## orthorhombic HN₂P in P2₁2₁2₁, neutral N vacancy (2-fold site), 32-atom host supercell
DD-r²SCANH results
remark: doubtful
calculated largest eigenvalue gap in the neighborhood of the Fermi level: 3.113 eV

## LaAuO3 in P21/m, (100) surface, 3.8 Å film
r²SCAN+rVV10 results
γ_surf: 0.77 J m⁻²

## hexagonal La₃Sc₂Ge₃ (lanthanum scandium germanide) in P6₃/mcm, neutral Ge-on-Sc antisite, relative to the pure elements, supercell of 32 atoms
DFT (PBEsol) results
defect formation enthalpy ΔH_f: 0.18 eV

## tetragonal Cr₂CoB₂ (chromium cobalt boride) in P4/mbm, neutral Co vacancy, 40-atom host supercell
PBEsol+DMFT results
maximum dynamically screened moment of a d shell in the paramagnetic state: 0.556 μ_B
largest unscreened (instantaneous) d-shell local moment: 2.002 μ_B

## tetragonal CuCr₅Se₈ (copper chromium selenide) in I4̄m2, Zn atom occupying a Cr lattice site (4-fold site), sublattice concentration 1/10
DFT-LDA results
remark: doubtful: it includes the strain energy of another functional's geometry
energy of substitution: -1.41 eV

## monoclinic Mo₂SSe₅W in Cm
r²SCAN+D3(BJ) results
average volume per atom: 20.1 Å³/atom

## monoclinic intermetallic Sc₃Au₂Ga₄ in C2/m
HSE06 hybrid DFT results
remark: doubtful: it includes the strain energy of another functional's geometry
heat of formation: -0.75 eV/atom

## Ta4Nb in I4/m, neutral Ta-on-Nb antisite, 25-atom cell
DFT (PBEsol) results
near-Fermi-level density of states (DOS, window half-width ≈ 0.4 eV): 1.329 states/eV per atom

## hexagonal Sr₃InO (strontium indium oxide) in P6₃/mmc
DFT (PBEsol) results
remark: without LO-TO splitting
maximum zone-center phonon frequency (no LO-TO splitting): 402 cm⁻¹

## monoclinic intermetallic Ag₂CuIn₄ in C2/m
HSE12s results
near-Fermi-level density of states (DOS, window half-width ≈ 0.2 eV): 0.333 states/eV per atom

## tetragonal intermetallic Ta₂AuAl in I4/mmm
DFT-LDA results
near-Fermi-level density of states (DOS, window half-width ≈ 0.2 eV): 0.588 states/eV per atom
average v_F: 4.571 10⁵ m/s

## orthorhombic intermetallic Ca₆CuPd₂Au₃ in Cmmm
SevenNet-0 (machine-learned potential) results
heat of formation: -0.66 eV/atom

## Sn5As4P in I4/mmm, (100) surface, 8.0 Å film
DFT-LDA results
E_vac − E_F: 5.06 eV

## rhombohedral intermetallic Y₂Ir₃Rh in R3̄m
r2SCAN meta-GGA results
a-axis length: 5.332 Å
unit cell dimension c: 13.04 Å

## orthorhombic intermetallic YbAu₃ (0 0 1) surface in Pmmn, slab thickness = 15.6 Å
HSE06 hybrid DFT results
remark: doubtful
near-Fermi-level density of states (DOS, window half-width ≈ 0.2 eV): 0.297 states/eV per atom

## rhombohedral Zr₆NbC₇ (zirconium niobium carbide) in R3̄m
rev-vdW-DF2 results
near-Fermi-level density of states (DOS, window half-width ≈ 0.4 eV): 0.217 states/eV per atom

## monoclinic Ga₂V₂O₇ (gallium vanadium oxide) in C2/m, (1 1 0) face, slab thickness = 14.6 Å
DFT (PBEsol) results
net magnetic moment μ: 0.18 μB per atom

## FrOsF6 in R-3
HSEsol results
highest spin moment of any atom: 2.331 μ_B

## tetragonal intermetallic RuIrCu (1 0 1) surface in P4/nmm, slab thickness = 10.4 Å
r2SCAN meta-GGA results
γ_surf: 2.68 J m⁻²

## rhombohedral intermetallic Ag₆InAl (112̄0) surface in R3̄, slab thickness = 7.6 Å
r2SCAN meta-GGA results
E_vac − E_F: 4.26 eV

## monoclinic SrLa₂SnO₆ (strontium lanthanum tin oxide) in P2₁/c, (0 0 1) face, slab thickness = 9.0 Å
HSE06 hybrid DFT results
γ_surf: 0.88 J m⁻²

## monoclinic Cs₂KRbSe₅Te in Cm
DFT-LDA results
directionally averaged hole effective mass (harmonic mean): 1.818 mₑ

## Hf2Nb2CN3 in P4/mmm, Ti substituting for Hf (next to 6 N), 1 in 8
r²SCAN+SOC results
energy of substitution: 0.05 eV

## Hf2GaAl3 in R-3m, Zr substituting for Hf, 1 in 8
WC results
near-Fermi-level density of states (DOS, window half-width ≈ 0.4 eV): 0.365 states/eV per atom